HfTi3O8 (I-42m) by optB88-vdW (remark: doubtful: the cell and its end members may not have kept one structure) → formation energy referenced to the P42/nmc phases of HfO₂ and TiO₂ -9.991 meV/atom